Formula; Symmetry; Functional; Result
YFeGa5; P4/mmm; DFT-r2SCAN; "plasma frequency 3.13 eV; rms Fermi velocity 5.10 ×10⁵ m/s; resistivity times mean free path 27.3 ×10⁻¹⁶ Ω m²; lowest plasma frequency 2.94 eV; highest plasma frequency 3.50 eV; resistivity times mean free path along best axis 22.6 ×10⁻¹⁶ Ω m²"
MoCoNi2; Cmcm; DFT-r2SCAN; "plasma frequency 2.49 eV; rms Fermi velocity 2.01 ×10⁵ m/s; resistivity times mean free path 18.5 ×10⁻¹⁶ Ω m²; lowest plasma frequency 2.00 eV; highest plasma frequency 3.22 eV; resistivity times mean free path along best axis 12.8 ×10⁻¹⁶ Ω m²"
Y2CuAg; Fm-3m; DFT-r2SCAN; "plasma frequency 4.98 eV; rms Fermi velocity 6.26 ×10⁵ m/s; resistivity times mean free path 12.7 ×10⁻¹⁶ Ω m²"
La2MnAgAs2O2; P-4m2; DFT-r2SCAN; "plasma frequency 2.01 eV; rms Fermi velocity 3.32 ×10⁵ m/s; resistivity times mean free path 44.2 ×10⁻¹⁶ Ω m²; lowest plasma frequency 1.06 eV; highest plasma frequency 2.34 eV; resistivity times mean free path along best axis 33.1 ×10⁻¹⁶ Ω m²"
Zr5Ir2Bi2; Cmce; DFT-r2SCAN; "plasma frequency 2.31 eV; rms Fermi velocity 2.44 ×10⁵ m/s; resistivity times mean free path 24.5 ×10⁻¹⁶ Ω m²; lowest plasma frequency 1.86 eV; highest plasma frequency 2.56 eV; resistivity times mean free path along best axis 19.8 ×10⁻¹⁶ Ω m²"
Pd5In2Ge; Pbam; DFT-r2SCAN; "plasma frequency 4.31 eV; rms Fermi velocity 5.82 ×10⁵ m/s; resistivity times mean free path 16.1 ×10⁻¹⁶ Ω m²; lowest plasma frequency 3.80 eV; highest plasma frequency 4.98 eV; resistivity times mean free path along best axis 12.4 ×10⁻¹⁶ Ω m²"
Y2CoZn3; Cm; DFT-r2SCAN; "plasma frequency 2.60 eV; rms Fermi velocity 3.05 ×10⁵ m/s; resistivity times mean free path 24.3 ×10⁻¹⁶ Ω m²; lowest plasma frequency 1.95 eV; highest plasma frequency 3.38 eV; resistivity times mean free path along best axis 15.4 ×10⁻¹⁶ Ω m²"
Ag4ZnAl2; R-3m; DFT-r2SCAN; "plasma frequency 7.60 eV; rms Fermi velocity 11.9 ×10⁵ m/s; resistivity times mean free path 10.5 ×10⁻¹⁶ Ω m²; lowest plasma frequency 7.02 eV; highest plasma frequency 7.88 eV; resistivity times mean free path along best axis 9.86 ×10⁻¹⁶ Ω m²"
CaLa2RuC4; C2/m; DFT-r2SCAN; "plasma frequency 2.71 eV; rms Fermi velocity 3.58 ×10⁵ m/s; resistivity times mean free path 25.2 ×10⁻¹⁶ Ω m²; lowest plasma frequency 2.00 eV; highest plasma frequency 3.34 eV; resistivity times mean free path along best axis 16.7 ×10⁻¹⁶ Ω m²"
Ti2IrPdAl2; P-6m2; DFT-r2SCAN; "plasma frequency 3.35 eV; rms Fermi velocity 2.87 ×10⁵ m/s; resistivity times mean free path 14.3 ×10⁻¹⁶ Ω m²; lowest plasma frequency 3.26 eV; highest plasma frequency 3.40 eV; resistivity times mean free path along best axis 12.4 ×10⁻¹⁶ Ω m²"
Ti2Ni3Zn2; R-3m; DFT-r2SCAN; "plasma frequency 2.97 eV; rms Fermi velocity 2.92 ×10⁵ m/s; resistivity times mean free path 18.0 ×10⁻¹⁶ Ω m²; lowest plasma frequency 2.82 eV; highest plasma frequency 3.25 eV; resistivity times mean free path along best axis 13.5 ×10⁻¹⁶ Ω m²"
Sc4PtGa12; Im-3m; DFT-r2SCAN; "plasma frequency 3.35 eV; rms Fermi velocity 5.92 ×10⁵ m/s; resistivity times mean free path 28.1 ×10⁻¹⁶ Ω m²"
Sn6SbAs2Te3; C2/m; r2SCAN+rVV10; "plasma frequency 5.35 eV; rms Fermi velocity 7.58 ×10⁵ m/s; resistivity times mean free path 14.4 ×10⁻¹⁶ Ω m²; lowest plasma frequency 4.93 eV; highest plasma frequency 5.63 eV; resistivity times mean free path along best axis 13.3 ×10⁻¹⁶ Ω m²"
CsAgPaTe4; P2_1/m; r2SCAN+rVV10; "plasma frequency 1.88 eV; rms Fermi velocity 5.00 ×10⁵ m/s; resistivity times mean free path 72.8 ×10⁻¹⁶ Ω m²; lowest plasma frequency 0.04 eV; highest plasma frequency 3.25 eV; resistivity times mean free path along best axis 24.4 ×10⁻¹⁶ Ω m²"
V2RhPt5; Amm2; DFT-r2SCAN; "plasma frequency 3.26 eV; rms Fermi velocity 2.50 ×10⁵ m/s; resistivity times mean free path 13.0 ×10⁻¹⁶ Ω m²; lowest plasma frequency 2.89 eV; highest plasma frequency 3.49 eV; resistivity times mean free path along best axis 11.9 ×10⁻¹⁶ Ω m²"
UPtIn; P-62m; DFT-r2SCAN; "plasma frequency 1.39 eV; rms Fermi velocity 1.61 ×10⁵ m/s; resistivity times mean free path 45.5 ×10⁻¹⁶ Ω m²; lowest plasma frequency 1.17 eV; highest plasma frequency 1.49 eV; resistivity times mean free path along best axis 39.1 ×10⁻¹⁶ Ω m²"
BaCu9Ge4; I4/mcm; DFT-r2SCAN; "plasma frequency 3.27 eV; rms Fermi velocity 5.84 ×10⁵ m/s; resistivity times mean free path 28.0 ×10⁻¹⁶ Ω m²; lowest plasma frequency 2.99 eV; highest plasma frequency 3.39 eV; resistivity times mean free path along best axis 25.2 ×10⁻¹⁶ Ω m²"
Y6Ge2As3Se; C2/m; DFT-r2SCAN; "plasma frequency 2.50 eV; rms Fermi velocity 4.47 ×10⁵ m/s; resistivity times mean free path 38.1 ×10⁻¹⁶ Ω m²; lowest plasma frequency 1.95 eV; highest plasma frequency 3.26 eV; resistivity times mean free path along best axis 22.6 ×10⁻¹⁶ Ω m²"
Pd7InGe2; I4/mmm; DFT-r2SCAN; "plasma frequency 4.75 eV; rms Fermi velocity 6.72 ×10⁵ m/s; resistivity times mean free path 15.8 ×10⁻¹⁶ Ω m²; lowest plasma frequency 4.49 eV; highest plasma frequency 5.24 eV; resistivity times mean free path along best axis 12.6 ×10⁻¹⁶ Ω m²"
ScAgIn; P-62m; DFT-r2SCAN; "plasma frequency 2.86 eV; rms Fermi velocity 4.15 ×10⁵ m/s; resistivity times mean free path 26.7 ×10⁻¹⁶ Ω m²; lowest plasma frequency 1.54 eV; highest plasma frequency 4.45 eV; resistivity times mean free path along best axis 11.9 ×10⁻¹⁶ Ω m²"
Ti2IrB2; P4/mbm; DFT-r2SCAN; "plasma frequency 4.29 eV; rms Fermi velocity 4.31 ×10⁵ m/s; resistivity times mean free path 12.1 ×10⁻¹⁶ Ω m²; lowest plasma frequency 3.03 eV; highest plasma frequency 6.07 eV; resistivity times mean free path along best axis 6.40 ×10⁻¹⁶ Ω m²"
BaAgGa; C2/m; DFT-r2SCAN; "plasma frequency 2.90 eV; rms Fermi velocity 4.71 ×10⁵ m/s; resistivity times mean free path 31.8 ×10⁻¹⁶ Ω m²; lowest plasma frequency 1.91 eV; highest plasma frequency 3.55 eV; resistivity times mean free path along best axis 21.5 ×10⁻¹⁶ Ω m²"
Fe2CoPt6; Fmmm; DFT-r2SCAN; "plasma frequency 6.49 eV; rms Fermi velocity 7.13 ×10⁵ m/s; resistivity times mean free path 9.43 ×10⁻¹⁶ Ω m²; lowest plasma frequency 5.40 eV; highest plasma frequency 6.98 eV; resistivity times mean free path along best axis 7.96 ×10⁻¹⁶ Ω m²"
Sr7Pt3; Pnma; DFT-r2SCAN; "plasma frequency 1.57 eV; rms Fermi velocity 2.62 ×10⁵ m/s; resistivity times mean free path 56.6 ×10⁻¹⁶ Ω m²; lowest plasma frequency 1.43 eV; highest plasma frequency 1.78 eV; resistivity times mean free path along best axis 45.6 ×10⁻¹⁶ Ω m²"